Simulation summary

Q: What does harmonic transition-state theory on r²SCAN+rVV10//rev-vdW-DF2 give for the reaction Al(CH3)3* → Al(CH3)2* + CH3* on Mo(111) (remark: the same calculation in rev-vdW-DF2 missed its lab check on barriers)?
A: The lg(k_fwd/s⁻¹) at 200 °C is 8.2, the lg(k_fwd/s⁻¹) at 300 °C is 9.0, the lg(k_fwd/s⁻¹) at 400 °C is 9.6, the base-10 logarithm of the per-site reverse rate constant in s⁻¹ at 300 °C and unit coverages is 8.6 and the base-10 logarithm of the reactive sticking coefficient at 300 °C is 0.0.